Calculations on VTaP [Pnma, no. 62] with r2SCAN meta-GGA yield a (ρλ)_max (worst transport axis) of 13.9 ×10⁻¹⁶ Ω m². With r2SCAN meta-GGA, we obtain for SnCu2Zr2 [P4/mbm, no. 127] a (ρλ)_max (worst transport axis) of 39.7 ×10⁻¹⁶ Ω m². Calculations on D022 VPd3 [I4/mmm] with r2SCAN meta-GGA yield a (ρλ)_max (worst transport axis) of 22.7 ×10⁻¹⁶ Ω m². With r2SCAN meta-GGA, we obtain for Ti2NbCo3 [Imma] a (ρλ)_max (worst transport axis) of 17.2 ×10⁻¹⁶ Ω m² and a charge-current spin polarization Pj of 5 %.